Computed values

- interstitially dissolved carbon at the asymmetric 70° boundary between (10 6̄ 4̄ 1) and (8 6̄ 2̄ 9̄) facing planes in hcp ruthenium, position 1 in the MLIP stability order of 94 sites (most stable = 1), coverage of 0.99 solute atoms per nm²: r²SCAN shortest C-Ru distance 2.03 Å, Bader charge of the C solute -0.83 e, Voronoi volume of the C solute 9.7 Å³